DFT results

## encounter complex in the gas-phase protolytic reaction of WO2(OH)Cl with H2O yielding WO2(OH)2 and HCl, multiplicity: singlet
ωB97X-D3(BJ) results
molar entropy at 298 K and 1 bar referenced to the isolated reactants: -145.4 J/(mol K)
Hirshfeld fragment charge (first reactant): -0.20 e

## the aqueous cleavage of the Si-Si bond of SiH(OH)-Si on an edge of a ten-atom cage cut from silicon and capped with H, as on a (100) face (a cluster model of silicon) by water (helped by H3PO4), 3 further explicit waters, etchant at 1 mol/L, associative path
B3LYP-D4/C-PCM results
remark: this method missed its lab check
free energy rise between the two structures that determine the ωB97M-V barrier (25 °C): 109.9 kJ mol⁻¹

## monoclinic HfO2 [P21/c], Ag on Hf's site, charge +2, spin 1/2, about C1 symmetry, nucleus: Hf with 7 O at 2.02 to 2.24 Å, 2.15 Å from the atom with the most spin
PBEsol on HSE06 geometries results
remark: the isotropic part lacks core polarization
isotropic hyperfine coupling constant of ¹⁷⁷Hf: -13.6 MHz
axial part (A∥ − A_iso)/2 of the ¹⁷⁷Hf hyperfine tensor: 0.10 MHz

## Ru(0001), with a quarter layer of O in hcp hollows (2×2), band of the symmetric C-H stretch of CH3 bonded to Pt (3 modes per cell) at the reacting site after the step Pt(MeCp)Me3 → C9H15Pt* + H* (Pt(MeCp)Me3 dissociates at a C-H bond of the ring's methyl), slab model with a cell area of 1.0 nm²
r2SCAN+rVV10 results
remark: such values missed their lab check in r2SCAN+rVV10; the product may have lower forms
intensity-weighted centroid of the harmonic frequencies: 3017 cm⁻¹
anharmonicity-corrected wavenumber (Morse model): 2886 cm⁻¹
harmonic band position after H → D exchange: 2157 cm⁻¹

## loss of one O atom from adsorbed HCOOH to the Mo(110) surface, leaving CHOH* and O*, at a C6H6 precoverage of 1.7 per nm², periodic surface cell of 1.75 square nanometres
r2SCAN+rVV10//rev-vdW-DF2 results
remark: not checked against measurements
reaction energy with each species adsorbed separately: -1.15 eV

## cubic diamond (carbon), Si_C-C_i associate, most favourable atomic arrangement for each defect charge
DD-r2SCAN results
relaxation volume of the defect with charge +1, electron chemical potential at the VBM: 19.1 Å³
charge-state +1 relaxation volume, Fermi level pinned to the conduction band edge: 20.0 Å³
lowest (most negative or least positive) strain derivative of the formation energy among defect orientations, (001) biaxial tension, charge state +1, Fermi level at the valence band maximum: -1166 meV/%
max. slope of formation energy vs. (001) biaxial tensile strain across orientational variants of the defect, q = +1, EF = VBM: -667 meV/%
strain derivative of the defect formation energy for uniaxial stress along [110] (tensile strain positive), charge state +1, EF at the VBM, minimum over defect orientations: -611 meV/%
upper limit over orientations of the formation energy vs. tensile strain slope, uniaxial stress along [110], charge +1, Fermi energy at the valence band edge: -282 meV/%

## fluorinated rutile SnO2(110), with 9.3 F per nm², ligand transfer F* + AlCl2(CH3) → Cl* + AlFCl(CH3), which hands Cl to a top Sn atom (originally bonded to 5 O and 1 F), 1.29 nm² cell
RPBE//r2SCAN+rVV10 results
remark: not checked against measurements; sensitive to the slab's thickness; the product has a lower form
net reaction energy including product desorption, relative to the separated reactants: 1.40 eV
energy to desorb the gaseous product: 1.72 eV

## amorphous ternary oxide containing gallium and zinc in a mole ratio of 1 to 2, O atom (bonded to 3 Zn; 3.18 Å from the defect) at an O vacancy with one H 2.4 Å away (charge -1; as H on metal; the missing O was bonded to 1 Ga and 3 Zn; the metals nearest to the vacant site are Zn at 1.6 Å, Ga at 1.8 Å, Zn at 2.0 Å, Zn at 2.5 Å and Zn at 3.5 Å)
LAK on r2SCAN geometries results
remark: such values missed their lab check; a learned potential made the glass; metals trap two of the electrons, and in HSE06 such forms are almost never as stable as charge +1
oxygen-17 quadrupolar coupling C_Q: 4.53 MHz

## surplus Ir atom in BPSG with three B and two P atoms per 14 Si atoms, q = +2, average of the lowest-energy sites of the cells
DFT (r2SCAN) results
remark: the glass is a bond-switching model
electrons lost by Ir according to Bader charge analysis: 1.19 e
total magnetization: 2 μ_B

## Cl-adsorbed Ta(110) (θ = 6.5 Cl/nm², initially adsorbate-free surface), reaction HCl(g) → Cl(surface) + 1/2 H2(g), in-plane supercell area: 0.92 nm2
r2SCAN+rVV10 results
remark: this method missed its lab check
mean energy change of the reaction on going from zero to this coverage: -2.68 eV

## aqueous conversion of [WO2(C3H3O4)2(OH)]⁻ (distorted octahedral, singlet, ligand bound by 3 carboxyl O, protonated at carboxyl O ×2) to [WO2(C3H2O4)(C3H3O4)]⁻ (octahedral, singlet, ligand bound by 4 carboxyl O, protonated at carboxyl O), balanced by liquid water; ligand, in any protonation state: malonate
ωB97M-V/SMD//B3LYP-D4 with no outer waters results
remark: not checked against measurements
change in standard Gibbs free energy at 25 °C: -4.2 kJ mol⁻¹

## α-quartz SiO2(0001) with 9.7 geminal silanols per nm², band of the O-H stretch of hydrogen-bonded OH bonded to Si (the lower in wavenumber of 2 such; 4 modes per cell) at the reacting site before the step O-H* + HfCl4 → O-HfCl3* + HCl, 1.4 nm² cell
r2SCAN+rVV10 results
remark: not checked against measurements
out-of-plane IR intensity per cell: 24 km/mol

## N_O with added H near the a-SiO2/a-InGaZnO4 interface, 6.5 Å deep in a-InGaZnO4, measured from interface 1
hybrid DFT (HSE06) results
remark: one site in one model; the passivant doesn't stay bonded at the defect; this method missed its lab check
A_iso(14N) of the atom with the highest spin population, q = +3: 35.9 MHz

## CH3OH* → CH3O* + H* on Rh(111) already carrying 11.9 × 10¹⁴ F adatoms/cm², periodic surface cell of 1.01 square nanometres
harmonic transition-state theory on optB88-vdW//rev-vdW-DF2 results
remark: the same calculation in rev-vdW-DF2 missed its lab check on clean surfaces' barriers
log10 of the forward rate constant in s⁻¹ at 200 °C: -7.3
log10 of the forward rate constant in s⁻¹ at 300 °C: -3.7
log10 of the forward rate constant in s⁻¹ at 400 °C: -1.1
common logarithm of the rate constant of the back reaction in s⁻¹ per site, at 300 °C and unit coverages: 8.5
log₁₀ of the reaction probability per gas-surface collision at 300 °C, without blocking by the layer: -8.2

## C on O's site with added H near the interface of amorphous Al2O3 on amorphous InGaZnO4, 6.3 Å into the amorphous InGaZnO4 from interface 2
DFT (r2SCAN) results
remark: one site in one model; the defect moves or rebonds away from this site; an unsure charge correction; its depth differs with its charge; the passivant doesn't stay bonded at the defect; not checked against measurements
passivation energy with respect to molecular H2 for EF at midgap of amorphous InGaZnO4 (exothermic < 0): -0.86 eV

## transition state for formation of Sn(SiH3)(CH3)3 and SiH3CH3 from Sn(CH3)4 and Si2H6 by homogeneous vapor-phase silylation, along the singlet reaction coordinate
ωB97X-D3(BJ) results
interatomic distance R(Si-C) of the incipient bond: 2.00 Å
Mayer bond order of the forming Si-C bond: 0.82

## amorphous oxide with a metal composition of In:Ga:Zn = 1:2:1, O atom (bonded to 2 In and 1 Ga at 1.85 to 2.09 Å), quenched structure 5, no defects
LAK on r2SCAN geometries results
remark: such values missed their lab check; a learned potential made the glass
oxygen-17 quadrupolar coupling C_Q: 3.90 MHz

## elementary step PtCl2(CO)2* → PtCl(CO)2* + Cl* on the Si-precovered (15.8 per nm²) Si-terminated PtSi(011) surface, axes b < a < c, periodic surface cell of 1.58 square nanometres
harmonic transition-state theory on RPBE//rev-vdW-DF2 results
remark: the surface itself rearranges; an adsorbed state may be short-lived; the barrier may be too high, as the path starts above the reactants' lowest state; the saddle has no imaginary mode on a rigid slab; the search may have missed a lower arrangement of the layer; the saddle is mainly another motion than the bond's breaking; may be too fast, as any rise to the separated fragments isn't counted
log10 of the forward rate constant in s⁻¹ at 200 °C: 10.6
log10 of the forward rate constant in s⁻¹ at 300 °C: 11.1
log10 of the forward rate constant in s⁻¹ at 400 °C: 11.5

## wurtzite aluminum nitride [P63mc], C_N-C_N associate, charge -1, spin 1/2, about Cs symmetry, nucleus: Al with 3 N at 1.90 to 1.91 Å and 1 C at 1.96 Å, 4.71 Å from the atom with the most spin
DD-PBE0 on HSE06 geometries results
remark: the sign means little, as η is near 1
²⁷Al quadrupolar coupling constant: 1.36 MHz

## slab model of the orthorhombic Pca21 ZrO2 (011) surface (free-standing, 8 cation layers), polar axis ∥ c, double-sided HCl adsorption at 3 per 38 Å² per face
PBEsol on r2SCAN+rVV10 geometries results
remark: not checked against measurements; includes the effect of the field from its faces' net charge; the bare film is only metastable; it may have no barrier to the lower form; only metastable
binding energy per adsorbed HCl relative to the pristine film (negative for favorable binding): -1.357 eV

## hydroxyl-covered wurtzite-type ZnO(0001) bearing 5.6 bridge-bonded OH groups per square nanometer, O atom (bonded to H and O, and to Zn of the surface; donating an H bond to O; one of 2 alike) of intact adsorbed H2O2, surface concentration Γ = 0.92 nm⁻²
PBEsol ΔSCF on r2SCAN+rVV10 geometries results
remark: not checked against measurements; the slab has an unscreened polarization field; at best metastable, as a reacted form is lower; a bond of the surface opens; less sure, as electrons probably drifted into a level that the hole pulls down
ΔBE(O 1s) vs. O bonded to H and O in H2O2(g): -5.10 eV

## Pd [Fm-3m], Ar trapped at a vacancy, Ar next to 12 Pd, including the vacancy's formation, Ar taken from Ar gas
DFT (r2SCAN) results
remark: not checked against measurements; run without spin, though r2SCAN would give the crystal moments
energy of solution ΔE_sol (ZPE not included): 4.60 eV
E_sol (with ZPE): 4.64 eV

## zero-bias junction of FE Hf0.5Zr0.5O2(001) (Pca2_1) with O-terminated IrO2(100) on both sides, 8 cation planes thick, ordered alloy, rutile IrO2 strained to fit the film, abrupt single-domain model, polarization counted from cubic fluorite, with 1/2 N added for each outermost cation at its top interface, polarized away from the top interface
RPBE on r2SCAN+rVV10 geometries results
remark: not checked against measurements; an electrode reconstructed; the reference film became distorted at an interface; includes any change in the interface's reconstruction
energy relative to the stoichiometric interface (N2 reference at 0 K, uncorrected): 2.31 eV per N added

## the reaction SiH3N(CH3)2* → SiH2N(CH3)2* + H* on Ni-terminated δ-Ni2Si(100) (axes b < a < c) precovered with 5.7 CO per nm², 1.05 nm² cell
rev-vdW-DF2 results
remark: this method missed its lab check on clean surfaces' barriers; the layer rearranges into a higher form than its reference, and a lower one may exist; an adsorbed state may be short-lived; it may split as it lands
barrier height from the adsorbed reactant to the transition state: 0.02 eV